Simulation summary

1. BaIrAl2In2 (Pmc21): PET-OMat-S (machine-learned potential) bulk modulus 54 GPa
2. Zn2PbSnTe4 (No. 10): DFT-PBEsol bulk modulus 53 GPa
3. Fe2Ni3 (No. 12): MACE-MPA-0 (machine-learned potential) bulk modulus 187 GPa
4. Sr2RhAuC (P4/mmm): PET-OMat-S (machine-learned potential) bulk modulus 61 GPa
5. PtTeS4 (No. 2): r2SCAN+rVV10 bulk modulus 38 GPa
6. Hf4AuGeN2 (No. 187): MACE-MPA-0 (machine-learned potential) bulk modulus 150 GPa
7. SrPd4Si4 (No. 87): DFT-PBEsol bulk modulus 121 GPa
8. IrCu (No. 70): DFT-r2SCAN bulk modulus 262 GPa
9. Fe2Co5Ni2Pd3 (No. 12): PET-OMat-S (machine-learned potential) bulk modulus 163 GPa
10. ZnAlSbTe (No. 160): PET-OMAD-S (machine-learned potential) bulk modulus 49 GPa
11. Cu2GeTe3 (copper germanium telluride) (No. 8): PET-MAD-S 1.6 (machine-learned potential) bulk modulus 53 GPa
12. Li3MnO4 (lithium hypomanganate) (No. 31): DFT-PBEsol bulk modulus 67 GPa
13. Ba4GaTaO8 (No. 65): MACE-MPA-0 (machine-learned potential) bulk modulus 94 GPa
14. diamond-cubic Ge (Fd-3m): GFN1-xTB (tight binding) bulk modulus 69 GPa [measured: bulk modulus = 77 GPa (298 K)]
15. SrPd2As4 (No. 139): DFT-HSE06 bulk modulus 78 GPa
16. Nb2AlW12 (No. 87): DFT-PBEsol bulk modulus 282 GPa
17. Cr2Ag2SbS6 (C2/m): DFT-r2SCAN bulk modulus 54 GPa
18. Ca2Mg2Ag3Au5In4 (Cm): PET-OMat-S (machine-learned potential) bulk modulus 59 GPa
19. Sc2SnN (No. 194): PET-OMat-S (machine-learned potential) bulk modulus 104 GPa
20. Ba2MgGa2As4 (No. 12): SevenNet-0 (machine-learned potential) bulk modulus 38 GPa
21. Li2IrBr6 (No. 162): rVV10 bulk modulus 20 GPa
22. PdNi2Si2 (No. 127): DFT-HSE06 bulk modulus 202 GPa
23. Ta3W3Al2 (No. 155): PET-OMAD-S (machine-learned potential) bulk modulus 205 GPa
24. BaLaPd2P2 (No. 164): DFT-PBEsol bulk modulus 91 GPa
25. Fr3Cu3Sb2 (No. 166): DFT-PBEsol bulk modulus 19 GPa
26. RbKNaSb (No. 216): PET-OMat-S (machine-learned potential) bulk modulus 15 GPa
27. MgAg3In3 (R-3): PET-OMAD-S (machine-learned potential) bulk modulus 61 GPa
28. Bi3SeS3 (No. 11): DFT-PBEsol bulk modulus 41 GPa
29. K5HBr4 (No. 139): DFT-PBEsol bulk modulus 15 GPa
30. LaYSc8Ni10 (No. 139): MACE-MPA-0 (machine-learned potential) bulk modulus 99 GPa
31. Sr4S3 (No. 166): DFT-PBEsol bulk modulus 38 GPa
32. Ti5SiO12 (No. 1): rigid-ion Morse (force field) bulk modulus 31 GPa